Simulation summary

- BiSbTe₃, 2D sheet, biaxially strained in plane by +1.5%: PET-OMAD-S (machine-learned potential) (remark: without LO-TO splitting) highest phonon wavenumber at q = 0 (without LO–TO splitting) 165 cm⁻¹